Computed values

Crystal, System, Theory, Remark, Change in adsorption energy from the clean surface (positive if weaker) [eV]
SiH4* on Mo(110) at an acac precoverage of 2.3 nm⁻², "1.75 nm² cell, acac: acetylacetonate", RPBE//rev-vdW-DF2, the same calculation in rev-vdW-DF2 missed its lab check on clean surfaces; an adsorbed state may be short-lived; it may split as it lands; the layer has a lower arrangement that the search missed; the clean surface's cell may differ in width, 0.56
CH3O adsorbed on Ru(0001) precovered with 3.1 Me-amd per nm², "1.59 nm² cell, Me-amd: N,N'-dimethylacetamidinate", optB88-vdW//rev-vdW-DF2, the same calculation in rev-vdW-DF2 missed its lab check on clean surfaces; the clean surface's cell may differ in width, 0.73